Simulation summary

formula  space group  functional  calculated band gap [eV]
Mg$_{3}$Si$_{2}$Y$_{4}$  No. 10  r²SCAN  0.00
Ba$_{3}$O$_{6}$Ti  No. 140  r²SCAN  3.50
ordered K$_{0.5}$Na$_{0.5}$GaTe$_{2}$  No. 15  HSE06  1.89
Rb3Ba70(BO3)24P23  P-3m1  HSE06  1.43
GdMg$_{6}$NO$_{11}$Sr$_{5}$  No. 2  HSE06  2.97
Al$_{3}$Br$_{2}$Li$_{5}$Se$_{6}$  No. 217  HSE06  4.40
BeCuGaS$_{2}$Se  No. 9  DD-r²SCANH with spin-orbit coupling  2.78
Ba3HfNb4O15  P4bm  HSE06  3.68
ordered Ba$_{0.5}$Sr$_{0.5}$PtO$_{3}$  No. 59  HSE06  2.60
ordered Ba$_{0.75}$Sr$_{0.25}$Al$_{2}$  No. 25  r²SCAN  0.00
Cu$_{2}$Se$_{3}$Si  No. 9  HSE06  1.40
Ba$_{6}$Mg$_{2}$Sb$_{2}$Te$_{5}$  No. 166  HSE06  1.62